Simulation summary

With HSE06, we obtain for a (111)-oriented vacancy-ordered double perovskite Rb2HfCl6 surface (17.5 Å thick) a conduction band minimum below the vacuum level of 2.25 eV.